Calculated properties

[RPBE] a regular Si-O bond near the interface of HfO2/SiO2 on Si0.75Ge0.25(001) strained to Si, 0.5 Å into the amorphous SiO2 from interface 1, the upper (001) face of Si0.75Ge0.25 against SiO2, total charge 0, reaction: Si-O + HCl → Si-Cl + H-O (remark: one path at one site in one model; not checked against measurements): EIS − E(site⁰) − E(HCl, gas) = 1.31 eV, transition-state energy relative to the isolated neutral site and gas-phase HCl = 2.00 eV, energy of the final state with respect to the neutral site plus free HCl = 1.60 eV